r2SCAN shifted to the HSE06 gap gives Zn4InGaO7 [P63/mmc] a static refractive index n(0) of 1.92, a high-frequency dielectric constant of 3.70, a refractive index at 589 nm of 1.99, an optical birefringence (λ → ∞) of 0.003, an optical birefringence at 589 nm of 0.005 and a V$_{d}$ of 15.

r2SCAN+rVV10 shifted to the HSE06 gap predicts that C$_{5}$H$_{5}$N$_{6}$NaO [P2$_{1}$/c, monoclinic] has a static refractive index n(0) of 1.76, a high-frequency dielectric constant of 3.09, a refractive index at 589 nm of 1.80, an optical birefringence (λ → ∞) of 0.455, an optical birefringence at 589 nm of 0.514 and a V$_{d}$ of 22.

r2SCAN+U shifted to the HSE06 gap gives Sr$_{2}$Fe$_{2}$O$_{5}$ (strontium iron oxide) [Ima2, orthorhombic] a static refractive index n(0) of 2.04, a high-frequency dielectric constant of 4.15, a refractive index at 589 nm of 2.12, an optical birefringence (λ → ∞) of 0.041, an optical birefringence at 589 nm of 0.048 and a V$_{d}$ of 17.

r2SCAN+rVV10 shifted to the HSE06 gap gives RbTlHgCl4 [P21/m] a static refractive index n(0) of 1.85, a high-frequency dielectric constant of 3.41, a refractive index at 589 nm of 1.90, an optical birefringence (λ → ∞) of 0.105, an optical birefringence at 589 nm of 0.115 and a V$_{d}$ of 25.

r2SCAN shifted to the HSE06 gap gives alpha-AgI$_{3}$O$_{8}$ a static refractive index n(0) of 2.05, a high-frequency dielectric constant of 4.22, a refractive index at 589 nm of 2.12, an optical birefringence (λ → ∞) of 0.173, an optical birefringence at 589 nm of 0.194 and a V$_{d}$ of 21.

r2SCAN+U shifted to the HSE06 gap gives LiNiScF6 [P42nm] a static refractive index n(0) of 1.51, a high-frequency dielectric constant of 2.28, a refractive index at 589 nm of 1.52, an optical birefringence (λ → ∞) of 0.031, an optical birefringence at 589 nm of 0.032 and a V$_{d}$ of 73.

r2SCAN+rVV10 shifted to the HSE06 gap gives Na$_{8}$HfSb$_{4}$ (sodium hafnium antimonide) [Fd$\bar{3}$m, cubic] a static refractive index n(0) of 2.62, a high-frequency dielectric constant of 6.89, a refractive index at 589 nm of 3.30, an E$_{onset}$ (direct absorption, α = 1/μm) of 2.21 eV, a calculated offset of the absorption onset above the band gap of 0.28 eV and an E$_{onset}$ (direct absorption, α = 10/μm) of 2.39 eV.

r2SCAN+rVV10 shifted to the HSE06 gap predicts that AgCsH$_{2}$Cl$_{4}$ [I222, orthorhombic] has a static refractive index n(0) of 1.68, a high-frequency dielectric constant of 2.84, a refractive index at 589 nm of 1.71, an optical birefringence (λ → ∞) of 0.108, an optical birefringence at 589 nm of 0.115 and a V$_{d}$ of 44.

r2SCAN+rVV10 shifted to the HSE06 gap gives SiNF [Pmn2$_{1}$, orthorhombic] a static refractive index n(0) of 1.67, a high-frequency dielectric constant of 2.80, a refractive index at 589 nm of 1.69, an optical birefringence (λ → ∞) of 0.125, an optical birefringence at 589 nm of 0.131 and a V$_{d}$ of 70.

r2SCAN+rVV10 shifted to the HSE06 gap predicts that Sr$_{3}$P$_{2}$ (strontium phosphide) [P$\bar{3}$m1, trigonal] has a static refractive index n(0) of 2.66, a high-frequency dielectric constant of 7.10, a refractive index at 589 nm of 3.40, an optical birefringence (λ → ∞) of 0.049, an optical birefringence at 589 nm of 0.382 and an E$_{onset}$ (direct absorption, α = 1/μm) of 1.86 eV.

r2SCAN+rVV10 shifted to the HSE06 gap predicts that Li$_{2}$YNpTe$_{4}$ (lithium yttrium neptunium telluride) [P2/m, monoclinic] has a static refractive index n(0) of 2.81, a high-frequency dielectric constant of 7.91, a refractive index at 589 nm of 3.12, an optical birefringence (λ → ∞) of 0.311, an optical birefringence at 589 nm of 0.351 and an E$_{onset}$ (direct absorption, α = 1/μm) of 1.29 eV.

r2SCAN+rVV10 shifted to the HSE06 gap predicts that K$_{2}$CdZr(C$_{2}$O$_{4}$)$_{4}$·8H$_{2}$O [I$\bar{4}$, tetragonal] has a static refractive index n(0) of 1.58, a high-frequency dielectric constant of 2.51, a refractive index at 589 nm of 1.60, an optical birefringence (λ → ∞) of 0.011, an optical birefringence at 589 nm of 0.015 and a V$_{d}$ of 48.

r2SCAN shifted to the HSE06 gap gives Cm$_{2}$Tc$_{2}$O$_{7}$ [Fd$\bar{3}$m, cubic] a static refractive index n(0) of 2.38, a high-frequency dielectric constant of 5.69, a refractive index at 589 nm of 2.51, a V$_{d}$ of 13, an E$_{onset}$ (direct absorption, α = 1/μm) of 3.00 eV and a calculated offset of the absorption onset above the band gap of 0.23 eV.

r2SCAN+rVV10 shifted to the HSE06 gap predicts that Rb$_{3}$Tl$_{2}$InCl$_{6}$ (rubidium thallium indium chloride) [C2/m, monoclinic] has a static refractive index n(0) of 1.81, a high-frequency dielectric constant of 3.28, a refractive index at 589 nm of 1.86, an optical birefringence (λ → ∞) of 0.003, an optical birefringence at 589 nm of 0.003 and a V$_{d}$ of 23.

r2SCAN+rVV10 shifted to the HSE06 gap predicts that CuAu-type In$_{0.5}$Ga$_{0.5}$As has a static refractive index n(0) of 3.39, a high-frequency dielectric constant of 11.5, a refractive index at 589 nm of 3.87, an optical birefringence (λ → ∞) of 0.016, an optical birefringence at 589 nm of 0.026 and an E$_{onset}$ (direct absorption, α = 1/μm) of 0.81 eV.

r2SCAN+U shifted to the HSE06 gap predicts that MnCoAsO$_{6}$ [C2/c, monoclinic] has a static refractive index n(0) of 2.51, a high-frequency dielectric constant of 6.30, a refractive index at 589 nm of 3.15, an optical birefringence (λ → ∞) of 0.164, an optical birefringence at 589 nm of 1.020 and an E$_{onset}$ (direct absorption, α = 1/μm) of 2.16 eV.

r2SCAN+rVV10 shifted to the HSE06 gap gives Cd$_{2}$Cl$_{3}$F [C2/m, monoclinic] a static refractive index n(0) of 1.74, a high-frequency dielectric constant of 3.02, a refractive index at 589 nm of 1.77, an optical birefringence (λ → ∞) of 0.028, an optical birefringence at 589 nm of 0.030 and a V$_{d}$ of 40.

r2SCAN shifted to the HSE06 gap gives Li2InIO6 [R3] a static refractive index n(0) of 1.91, a high-frequency dielectric constant of 3.66, a refractive index at 589 nm of 1.95, an optical birefringence (λ → ∞) of 0.005, an optical birefringence at 589 nm of 0.009 and a V$_{d}$ of 30.

r2SCAN+rVV10 shifted to the HSE06 gap predicts that CsTl$_{2}$U$_{3}$S$_{8}$ (cesium thallium uranium sulfide) [Cm, monoclinic] has a static refractive index n(0) of 2.55, a high-frequency dielectric constant of 6.51, a refractive index at 589 nm of 2.10, an optical birefringence (λ → ∞) of 0.600, an optical birefringence at 589 nm of 1.325 and an E$_{onset}$ (direct absorption, α = 1/μm) of 1.56 eV.

r2SCAN shifted to the HSE06 gap predicts that K2HI2O6Cl [Pca21] has a static refractive index n(0) of 1.85, a high-frequency dielectric constant of 3.43, a refractive index at 589 nm of 1.90, an optical birefringence (λ → ∞) of 0.141, an optical birefringence at 589 nm of 0.169 and a V$_{d}$ of 22. In experiments on K2HI2O6Cl (phase not stated), the refractive index is 1.82 (at 1064 nm, greatest principal value).

r2SCAN shifted to the HSE06 gap+SOC gives LuOAt [P4/nmm] a static refractive index n(0) of 2.36, a high-frequency dielectric constant of 5.55, a refractive index at 589 nm of 2.49, an optical birefringence (λ → ∞) of 0.201, an optical birefringence at 589 nm of 0.268 and a V$_{d}$ of 12.

r2SCAN shifted to the HSE06 gap gives AgCrZrS$_{4}$ (silver chromium zirconium sulfide) [Cm, monoclinic] a static refractive index n(0) of 3.01, a high-frequency dielectric constant of 9.06, a refractive index at 589 nm of 3.73, an optical birefringence (λ → ∞) of 0.210, an optical birefringence at 589 nm of 0.721 and an E$_{onset}$ (direct absorption, α = 1/μm) of 1.63 eV.

r2SCAN shifted to the HSE06 gap predicts that half-Heusler BiNiY has a static refractive index n(0) of 4.20, a high-frequency dielectric constant of 17.6, a refractive index at 589 nm of 4.81, an E$_{onset}$ (direct absorption, α = 1/μm) of 1.19 eV, a calculated offset of the absorption onset above the band gap of 0.88 eV and an E$_{onset}$ (direct absorption, α = 10/μm) of 1.39 eV.

r2SCAN shifted to the HSE06 gap gives CsVO$_{9}$S$_{2}$ [P2$_{1}$/c, monoclinic] a static refractive index n(0) of 1.75, a high-frequency dielectric constant of 3.08, a refractive index at 589 nm of 1.81, an optical birefringence (λ → ∞) of 0.047, an optical birefringence at 589 nm of 0.085 and a V$_{d}$ of 15.